Computed values

* La$_{4}$Y$_{2}$O$_{9}$ (No. 1), substitutional fluorine on the oxygen site (site 8 of 9), 1 out of 18: DFT-PBEsol (remark: doubtful: it relaxed to a cell whose proportions differ from the given one's by over 8%) total magnetization of the cell 1 μ_B, highest spin magnetic moment among all atomic sites 0.068 μ_B
* K$_{8}$CoCuP$_{4}$ (No. 10): MACE-MPA-0 (machine-learned potential) volume per atom 33.8 A^3/atom
* Zr$_{2}$Ti$_{3}$Si$_{4}$ (No. 14): DFT (r2SCAN) cell length a 6.827 angstrom, cell length b 6.816 angstrom, unit cell dimension c 6.636 angstrom, D$_{calc}$ 4.987 g/cm3, average distance from each atom to its closest neighbor 2.540 angstrom, conventional unit-cell parameter β 109.0 deg
* TiPdNiAl (F-43m), (110) surface, 12.8 Å film: SevenNet-l3i5 (machine-learned potential) surface formation energy 1.32 J m-2
* ordered SrMg$_{0.5}$Zn$_{0.5}$ (No. 160): r²SCAN+SOC calculated bandgap energy 0.00 eV
* ordered PbS$_{0.2}$Te$_{0.8}$(010) slab (No. 12), slab thickness = 4.5 Å: DFT (r2SCAN) calculated bandgap energy 1.36 eV
* ScIrO$_{4}$(001) slab (No. 14), slab thickness = 7.0 Å: r²SCAN+rVV10 (remark: doubtful: the gap is so narrow that the bands may be crossed or inverted) calculated direct gap E$_{g}$,dir 0.136 eV
* Al6PAsSb4 (P1): LAK calculated maximum gap around the Fermi energy 1.402 eV, calculated occupied-unoccupied gap 1.402 eV
* ZrPd$_{2}$Si$_{2}$ (No. 36), neutral zirconium-site vacancy, 30-site supercell, all Δμ = 0 relative to the elemental phases: r²SCAN-L (remark: doubtful: it includes the strain energy of another functional's geometry) E$_{f}$ 2.99 eV
* Sc6PTe3Se2 (C2/m): MS-PBEl D(E) averaged from about 0.4 eV below to about 0.4 eV above E$_{F}$ 0.442 states/eV per atom
* ScZnVO4 (Imma), F substituting for O (next to 2 Sc, 1 V and 1 Zn), 1 in 16: DFT (r2SCAN) spin polarization ratio near the Fermi energy 99.98 %, total magnetization of the cell 9 μ_B, highest spin magnetic moment among all atomic sites 1.828 μ_B
* MnPd$_{10}$(001) slab (No. 12), slab thickness = 17.7 Å: DFT-PBEsol average distance from each atom to its closest neighbor 2.675 angstrom, height difference between the highest and lowest nuclei in the film 16.79 angstrom, shortest interatomic distance d$_{min}$ 2.556 angstrom